{"compound": "Y2SbTe", "space_group": "Fd-3m", "method": "r²SCAN", "density of states within about 0.4 eV of the Fermi energy [states/eV per atom]": 0.392, "ΔE relative to the R-3m configuration [meV atom⁻¹]": -0.020}
{"compound": "La2RhPdB2N2", "space_group": "C2", "method": "BEEF-vdW", "density of states within about 0.4 eV of the Fermi energy [states/eV per atom]": 0.329}
{"compound": "ordered CdCu2S2.5Se0.5", "space_group": "P3m1", "method": "WC", "density of states within about 0.4 eV of the Fermi energy [states/eV per atom]": 0.688}
{"compound": "MnFe4Pt3", "space_group": "Pm", "system": "+1% biaxial strain in the (001) plane", "method": "r²SCAN", "density of states within about 0.4 eV of the Fermi energy [states/eV per atom]": 0.677, "maximum spin magnetic moment on a single atom [μB]": 3.871, "energy difference ΔE with respect to the unstrained lattice [meV atom⁻¹]": 2.469, "mean in-plane stress σ_∥ (positive = tensile) [GPa]": 2.870}
{"compound": "AlW5Ti6", "space_group": "Immm", "system": "[100] axis strained uniaxially by -3%", "method": "TM", "density of states within about 0.4 eV of the Fermi energy [states/eV per atom]": 1.163}
{"compound": "BiAgPdBaSb", "space_group": "Pma2", "system": "at 6 GPa", "method": "r²SCAN", "density of states within about 0.4 eV of the Fermi energy [states/eV per atom]": 0.360}
{"compound": "ordered InGaSn0.5Ge0.5Se3", "space_group": "Amm2", "system": "+2.25% biaxial strain in (001), no Poisson relaxation", "method": "MGGAC", "density of states within about 0.4 eV of the Fermi energy [states/eV per atom]": 0.354}
{"compound": "CuRhF6", "space_group": "Cm", "method": "LDA", "density of states within about 0.4 eV of the Fermi energy [states/eV per atom]": 0.645, "spin polarization near E_F [%]": -40.25, "maximum spin magnetic moment on a single atom [μB]": 0.791}